First-principles data

InGaZnO4 (amorphous), In atom (with a share of the trapped electrons; neighbours O at 2.12, 2.18, 2.19 and 2.27 Å; nearest metal Ga at 2.69 Å; 5.23 Å from the defect) at interstitial H (charge -1; as a hydroxyl; nearest metals Ga at 2.4 Å, Zn at 2.7 Å, In at 2.7 Å, Ga at 2.9 Å and Ga at 3.0 Å) | HSE06 ΔSCF on r2SCAN geometries (remark: not checked against measurements; a learned potential made the glass; metals trap two of the electrons, and in HSE06 such forms are almost never as stable as charge +1; includes a lasting rearrangement of the glass; without the cell's charged background, about 0.2 eV higher per unit of positive charge) | ΔBE(In 3d) relative to the In mean in the defect-free film -0.54 eV